Computed values

| Compound | Symmetry | System | Functional | Result |
|---|---|---|---|---|
| tetragonal Mn5Co8Ir2Si5 | I4/m | pair: Co Ir | PET-OMATPES scaled to r2SCAN, in a cluster expansion on structures that the potential relaxed and DFT didn't | disordering temperature T_dis (DFT-scaled MLIP-CE) 170 K; complete disordering temperature (MLIP-based cluster expansion, scaled to DFT) 180 K; antisite defect fraction x_AS(1000 K) from a DFT-scaled MLFF cluster expansion 80 %; DFT-scaled ordering energy (ML potential cluster expansion) 7 meV atom⁻¹ |
| tetragonal Co2Ni2Zn | I4/mmm | pair: Co Ni | PET-OMATPES scaled to r2SCAN, in a cluster expansion on structures that the potential relaxed and DFT didn't | disordering temperature T_dis (DFT-scaled MLIP-CE) 1180 K; antisite defect fraction x_AS(1000 K) from a DFT-scaled MLFF cluster expansion 16.2 %; DFT-scaled ordering energy (ML potential cluster expansion) 54 meV atom⁻¹ |